Computed values

Crystal & System & Method & Remark & Passivation reaction energy (negative if exothermic) exchanging atoms with O2 molecules and N2 molecules (Fermi level at mid-gap of GaN) [eV] \\
\hline
an N dangling bond (backed by three Ga) with O in place of the N near the interface of Al2SiO5 on GaN(0001) & 1.3 Å into the GaN from interface 2, the N face, (000-1), of GaN against Al2SiO5 & HISS & one site in one model; not checked against measurements & -4.23 \\